{"compound": "zinc-blende AlAs", "space_group": "F4̄3m", "system": "Hf_Al center", "method": "DD-RSH-CAM", "dNN(Hf–As) at q = +1 [Å]": 2.57, "Δr(Hf) from the lattice site, q = +1 [Å]": 0.09, "dNN(Hf–As) at q = 0 [Å]": 2.59, "Δr(Hf) from the lattice site, q = 0 [Å]": 0.05}
{"compound": "InGaZnO₄ (amorphous)", "system": "O atom (bonded to 2 Ga and 2 Zn at 1.82 to 2.35 Å), quenched sample no. 5, free of defects", "method": "r²SCAN with semicore states", "remark": "such values missed their lab check; a learned potential made the glass; the sign means little, as η is near 1", "oxygen-17 quadrupolar coupling C_Q [MHz]": -2.94}
{"compound": "diamond cubic Si", "space_group": "Fd-3m", "system": "interstitial F next to interstitial O, charge -1, Cs symmetry, local vibrational mode: the 2nd highest of 2", "method": "DFT-r2SCAN", "harmonic wavenumber shift Δν on substituting ¹⁸O for ¹⁶O at the defect's oxygen site [cm-1]": -10.9}
{"compound": "W-substituted SnO₂ (P42/mnm, Sn-site dopant fraction x = 4.17%, N_W = 1.1×10²¹ cm⁻³)", "system": "periodic dopants in charge state q = 0, undoped lattice parameters from r2SCAN, w/o SOC", "method": "TASK on r²SCAN geometries", "remark": "not checked against measurements; dopant states pin the Fermi level, so the carrier count is an estimate", "mean energy of the third-lowest majority-spin W d level in the conduction band (above the valence band edge) [eV]": 4.06, "bottom of the third-lowest majority-spin W d level in the conduction band (above the valence band edge) [eV]": 4.04, "top of the third-lowest majority-spin W d level in the conduction band (above the valence band edge) [eV]": 4.12, "filling of the third-lowest majority-spin W d level in the conduction band [%]": 0.0, "share on W of the third-lowest majority-spin W d level in the conduction band [%]": 72}
{"compound": "amorphous In-Ga-Zn oxide (In:Ga:Zn = 3:1:2)", "system": "13 non-hydroxyl O atoms (those within 4 Å of the defect) at interstitial H (charge +1; as a hydroxyl; nearest metals Zn at 2.4 Å, In at 2.5 Å, Ga at 2.6 Å, Ga at 2.9 Å and In at 2.9 Å)", "method": "DFT-r2SCAN", "remark": "not checked against measurements; a learned potential made the glass; includes a lasting rearrangement of the glass; without the cell's charged background, about 0.2 eV higher per unit of positive charge", "average defect-induced change in the initial-state O 1s binding energy of the same atoms [eV]": -0.08}
{"compound": "interstitial O in a non-crystalline In-Ga-Zn mixed oxide (In:Ga:Zn = 3:1:1 by moles of metal)", "system": "at a site where it rests at charge 0 as a peroxide ion, with O bonded to In at 2.16 Å, In at 2.26 Å, In at 2.42 Å, and O bonded to In at 2.23 Å, In at 2.30 Å, In at 2.35 Å", "method": "DFT-r2SCAN", "remark": "a learned potential made the glass; not checked against measurements, and a related check on crystals missed; a single hole may be bound too weakly; one site in one model", "(0/-1) acceptor level below the conduction band [eV]": 0.03, "(-1/-2) double acceptor level below the conduction band [eV]": 0.50, "(0/-1) acceptor level above the valence band [eV]": 1.20, "(-1/-2) double acceptor level above the valence band [eV]": 0.73}
{"compound": "the reaction Ru(cymene)(chd)* → Ru(cyclo[C(CH(CH3)2)CHCHC(CH2)CHCH])(chd)* + H* on Ru(0001) precovered with 5.7 NH per nm²", "system": "1.59 nm² cell, chd: 1,3-cyclohexadiene, cymene: p-cymene", "method": "r²SCAN+rVV10//rev-vdW-DF2", "remark": "the same calculation in rev-vdW-DF2 missed its lab check on clean surfaces' barriers; it binds differently on the clean surface", "transition-state energy relative to that on the clean surface, both referenced to the gas phase [eV]": 1.11}
{"compound": "NH₃* → NH₂* + H* on the Si-terminated NiSi₂(111) surface", "method": "optB88-vdW//rev-vdW-DF2", "remark": "the same calculation in rev-vdW-DF2 missed its lab check", "barrier height from the adsorbed reactant to the transition state [eV]": 0.84, "TS energy vs. gas-phase reactant [eV]": 0.09}
{"compound": "amorphous HfO₂/amorphous In₃GaZn₂O₈ heterostructure", "system": "mean line of the regular Zn atoms inside the amorphous In3GaZn2O8 in a stack", "method": "PBEsol on HSE06 geometries", "remark": "one small model of the interface", "spread (standard deviation) of initial-state 2p core-level shifts among zinc atoms [eV]": 0.28}
{"compound": "amorphous In-Ga oxide (In:Ga = 1:5)", "system": "Ga atom (bonded to 4 O at 1.84 to 1.87 Å), defect-free, quenched sample 1", "method": "DFT-r2SCAN", "remark": "such values missed their lab check; a learned potential made the glass", "nuclear quadrupole coupling constant C_Q of ⁷¹Ga [MHz]": -18.5, "asymmetry parameter of the nuclear quadrupole interaction": 0.07}
{"compound": "β polymorph of Ga₂O₃ (C2/m) with 6.3×10²⁰ tantalum atoms per cm³ in place of 1.67% of its gallium atoms", "system": "neutral dopant in a periodic supercell, site coordinated by 6 O, undoped r2SCAN lattice parameters, without SOC", "method": "TASK on r²SCAN geometries", "remark": "not checked against measurements", "change in VBM energy due to doping, with the host atom cores as reference [eV]": -0.032, "spectral weight retained by the valence band edge [%]": 97, "Ta share of the VB edge [%]": 0.0, "VBM spin splitting (minority − majority) [eV]": 0.000, "ΔE_CBM (doped minus undoped, host cores aligned) [eV]": 0.002, "remaining spectral weight at the bottom of the conduction band [%]": 95}
{"compound": "amorphous SiO2", "system": "reaction Si-O + HF → Si-F + H-O of one molecule with one Si-O bond, at one 1.62 Å bond picked as typical, with the attacked Si bonded to 4 O, and the leaving O to 2 Si at an angle of 128° to the bond", "method": "r²SCAN on r²SCAN+rVV10 geometries", "remark": "not checked against measurements; a learned potential made the glass", "reactant complex energy with respect to the isolated molecule and the empty glass [eV]": -0.23}
{"compound": "wurtzite AlN with Mg replacing Al at the 180° domain wall on (101̄0)", "system": "zigzag IDB*, -2% biaxial strain perpendicular to c, q = -1, 92 Å² of wall per defect", "method": "r²SCAN on r²SCAN+rVV10 geometries", "remark": "not checked against measurements; a deeper place may be missing; uncorrected for its images' field, which can attract the wall", "binding energy between defect and domain wall, Eb > 0 for attraction [eV]": 0.052}
{"compound": "amorphous In-Ga-Zn oxide (In:Ga:Zn = 5:1:3)", "system": "O atom (bonded to 1 In and 2 Ga at 1.87 to 2.15 Å), defect-free, quenched sample 4", "method": "DFT-r2SCAN", "remark": "such values missed their lab check; a learned potential made the glass", "oxygen-17 quadrupolar coupling C_Q [MHz]": 4.71, "asymmetry parameter of the nuclear quadrupole interaction": 0.09}
{"compound": "a-Ga-Zn-O (cation ratio Ga:Zn = 1:2)", "system": "Ga atom (with a share of the trapped electrons; neighbours O at 1.86, 1.88 and 2.12 Å; nearest metal Zn at 2.49 Å; 1.48 Å from the defect) at an O vacancy (charge 0; the missing O was bonded to 1 Ga and 2 Zn; nearest metals Zn at 1.4 Å, Ga at 1.5 Å, Zn at 2.2 Å, Ga at 3.2 Å and Ga at 3.5 Å)", "method": "LAK on r²SCAN geometries", "remark": "such values missed their lab check; a learned potential made the glass", "nuclear quadrupole coupling constant C_Q of ⁷¹Ga [MHz]": 30.7, "asymmetry parameter of the nuclear quadrupole interaction": 0.78}
{"compound": "clean Mo(110)", "system": "reaction AlMe3 → AlMe2* + Me* (dissociative adsorption), in-plane supercell area 1.12 nm²", "method": "rev-vdW-DF2//r²SCAN+rVV10", "remark": "not checked against measurements", "adsorption energy before reaction (negative if bound) [eV]": -1.85, "energy of the product relative to the separated reactants [eV]": -2.39}